Computed values

Crystal; Case; Method; Remark; Result
GaP (F-43m) with Zn on 6.25% of the Ga sites (1.5×10²¹ cm⁻³); periodic array of neutral dopants, at the undoped r2SCAN lattice, no spin-orbit coupling; DFT-r2SCAN; not checked against measurements; dopant scattering potential for holes (rms matrix element times cell volume, between states 0.81 Å⁻¹ apart and 0.29 eV from the band edge) 62 eV Å³
InAs (F-43m) with Ca on 3.12% of the In sites (5.6×10²⁰ cm⁻³); periodic array of neutral dopants, at the undoped r2SCAN+rVV10 lattice, no spin-orbit coupling; TASK on r2SCAN geometries; not checked against measurements; dopant scattering potential for holes (rms matrix element times cell volume, between states 0.52 Å⁻¹ apart and 0.24 eV from the band edge) 43 eV Å³
GaAs (F-43m) at 6.25% Ca occupancy of the Ga site (1.4×10²¹ Ca atoms per cm³); periodic neutral impurities, r2SCAN lattice of the undoped host, spin-orbit coupling neglected; DFT-r2SCAN; not checked against measurements; dopant scattering potential for holes (rms matrix element times cell volume, between states 0.78 Å⁻¹ apart and 0.29 eV from the band edge) 78 eV Å³
Si₃Ge (P-4m2) doped with indium to 1.9×10²⁰ cm⁻³ (0.521% of the silicon sites); ordered alloy host, neutral dopants in a periodic supercell, site with 2 Si and 2 Ge neighbors, lattice fixed at undoped r2SCAN values, C2v site, without spin-orbit coupling; DFT-r2SCAN; "not checked against measurements; another form is close in energy, and other methods may prefer it"; dopant scattering potential for holes (rms matrix element times cell volume, between states 0.40 Å⁻¹ apart and 0.08 eV from the band edge) 340 eV Å³